DFT results

| Crystal | System | Theory | Remark | net Pt GPC at 200 °C [atoms/nm²] | net Si GPC at 200 °C [atoms/nm²] | net Pt GPC at 300 °C [atoms/nm²] | net Si GPC at 300 °C [atoms/nm²] | net Pt GPC at 400 °C [atoms/nm²] | net Si GPC at 400 °C [atoms/nm²] |
|---|---|---|---|---|---|---|---|---|---|
| thermal ALD of PtSi on Si-terminated PtSi(011) (axes b < a < c) from Pt(CH3)2(cod), then Si2H6 | doses: 10 Pa for 2 s then 100 Pa for 10 s, with 5 s purges, cod: 1,5-cyclooctadiene | a mean-field microkinetic model on optB88-vdW//rev-vdW-DF2 (worse than guessing on published processes) | this model missed its lab check; growth from the precursor alone may be false; the model has no sink for the precursor's carbon, so any that stays limits growth; saturation is unsure, as dense layers rebuild the surface; no growth of PtSi, with solid C favoured; that may be false, as this functional puts deposition too far uphill | 0.00 | 0.00 | 0.00 | 0.00 | 0.00 | 0.00 |